compound & symmetry & system & functional & remark & formation energy [eV] \\
\hline
In₂O₅Si & P1̄, no. 2 & neutral Si interstitial (Siᵢ), 32-atom cell, chemical potentials of the pure elements & DFT (LDA) & doubtful: it includes the strain energy of another functional's geometry & 2.32 \\
S₇TaTeW₃ & P3m1, no. 156 & neutral missing S atom (VS) (site 7 of 7), 36-atom cell, chemical potentials of the pure elements & rVV10 & - & 2.99 \\
Ag₅Cu & P4/mmm, no. 123 & neutral missing Ag atom (VAg) (site 3 of 3), Cu-rich limit, 24-atom supercell & DFT (PBEsol) & - & 1.17 \\
Hf4Zr3C7 & R3m & neutral C vacancy (site 5 of 7), 42-atom cell, from the pure elements & PET-MAD-S 1.6 (machine-learned potential) & - & 1.11 \\
In₇Pd₂Sc & I4/mmm, no. 139 & neutral missing In atom (VIn) (4-fold site), 30-atom cell, chemical potentials of the pure elements & SevenNet-l3i5 (machine-learned potential) & - & 0.78 \\
AgY₄ & I4/mmm, no. 139 & neutral missing Ag atom (VAg), Ag-rich limit, 25-atom supercell & DFT (r2SCAN) & - & 1.32 \\
As₅Ga₈P₃ & P2, no. 3 & neutral P antisite on the As site (PAs) (site 2 of 3), 32-atom cell, chemical potentials of the pure elements & DFT (r2SCAN) & - & -0.12 \\
AuCu₂Mg₃Y₃ & P31m, no. 157 & neutral missing Cu atom (VCu), 27-atom cell, chemical potentials of the pure elements & DFT (PBEsol) & - & 1.04 \\
Al₄In₂P₅Sb & P3m1, no. 156 & neutral P antisite on the In site (PIn) (next to 4 P), 36-atom cell, chemical potentials of the pure elements & hybrid DFT (HSE06) & doubtful: it includes the strain energy of another functional's geometry & 2.63 \\
NbTa₃ & P4/mmm, no. 123 & neutral missing Ta atom (VTa) (next to 8 Ta), Ta-rich limit, 32-atom supercell & DFT (r2SCAN) & - & 3.06 \\
Pd13Tl9 & P-3m1 & neutral Tl vacancy (site 2 of 3), 44-atom cell, Tl-rich & GAM & doubtful: it includes the strain energy of another functional's geometry & 0.93 \\
HgZnSSe & Cm & neutral S-on-Se antisite (site 3 of 3), 48-atom cell, from the pure elements & hybrid DFT (HSE06) & doubtful: it includes the strain energy of another functional's geometry & -0.10 \\
BiC₂GaSc₄ & P6̄m2, no. 187 & neutral missing Bi atom (VBi), 32-atom cell, chemical potentials of the pure elements & MS-B86bl & doubtful: it includes the strain energy of another functional's geometry & 1.29 \\
Ba3In3Ga2 & P63/mmc & neutral Ba vacancy (14-fold site), 32-atom cell, from the pure elements & DFT (PBEsol) & - & 2.20 \\
Ge₂NbSb₂V & P4mm, no. 99 & neutral missing Nb atom (Va_Nb), 24-atom cell, chemical potentials of the pure elements & DFT (LDA) & doubtful: it includes the strain energy of another functional's geometry & 2.41 \\
AgBa₂CuF₂Te₂ & P4̄m2, no. 115 & neutral missing F atom (VF) (site 2 of 2), 32-atom cell, chemical potentials of the pure elements & SevenNet-l3i5 (machine-learned potential) & - & 5.16 \\
Ge₂Rh₄Zn & P4/mmm, no. 123 & neutral interstitial N (Nᵢ), 28-atom cell, chemical potentials of the pure elements & hybrid DFT (HSE06) & doubtful: it includes the strain energy of another functional's geometry & 2.67 \\
TiTa2VSi8 & C2 & neutral Ti-on-Si antisite (next to 2 Si, 4 Ta and 2 V), 36-atom cell, from the pure elements & hybrid DFT (HSE06) & doubtful: it includes the strain energy of another functional's geometry & -0.24 \\
CoSiTa₄ & I422, no. 97 & neutral missing Ta atom (VTa), 24-atom cell, chemical potentials of the pure elements & PET-OMat-S (machine-learned potential) & - & 3.45 \\
CdZrF6 & Fm-3m & neutral F interstitial, 32-atom cell, from the pure elements & DFT (r2SCAN) & - & 1.37 \\
Zr10NiSnSb4 & C2 & neutral Zr vacancy (15-fold site), 32-atom cell, from the pure elements & hybrid DFT (HSE06) & doubtful: it includes the strain energy of another functional's geometry & 2.44 \\
AsCaLi & P4/nmm, no. 129 & neutral Li antisite on the Ca site (LiCa), 24-atom cell, chemical potentials of the pure elements & DFT (LDA) & doubtful: it includes the strain energy of another functional's geometry & 1.78 \\
CN₂Nb₂Ta & P3m1, no. 156 & neutral missing C atom (VC) (site 1 of 2), 48-atom cell, chemical potentials of the pure elements & DFT (PBEsol) & - & 1.70 \\
Ag₂SrTe₂ & I4/mmm, no. 139 & neutral Ag antisite on the Sr site (AgSr), 25-atom cell, chemical potentials of the pure elements & optB88-vdW & doubtful: it includes the strain energy of another functional's geometry & 4.21 \\